compound	system	theory	remark	d_min(Al–Ni), adsorbate Al to surface Ni [Å]	d_min(N–Ni), adsorbate N to surface Ni [Å]	largest Al-N bond length inside the adsorbate [Å]	C–N bond length in the adsorbate [Å]
Al(N(CH3)2)3 adsorbed on Al/Ni-terminated NiAl(110) precovered with 21.9 Ni per nm²	supercell area of 1.64 nm²	rev-vdW-DF2	the program warned about an electronic state	2.59	1.97	2.00	1.48